DFT results

At the ωB97M-V//ωB97X-D3(BJ) level, gaseous CF3COOH (name: trifluoroacetic acid) (remark: not checked against measurements; the ion is at best metastable) shows a vertical electron detachment energy of the anion of 1.20 eV.

At the r2SCAN-D4//ωB97X-D3(BJ) level, gaseous CuCl(PMe3) (name: chloro(trimethylphosphine)copper) (remark: not checked against measurements; the ion is at best metastable) shows a vertical electron detachment energy of the anion of 0.54 eV.

At the PBE0-D3(BJ)//ωB97X-D3(BJ) level, gaseous Rh(MeCp)(CO) (name: carbonyl(methylcyclopentadienyl)rhodium) (remark: not checked against measurements; lacks the spin-orbit correction) shows a vertical electron detachment energy of the anion of 1.71 eV.

At the r2SCAN-D4//ωB97X-D3(BJ) level, gaseous TaOBr (name: bromooxotantalum) (remark: not checked against measurements) shows a vertical electron detachment energy of the anion of 1.88 eV.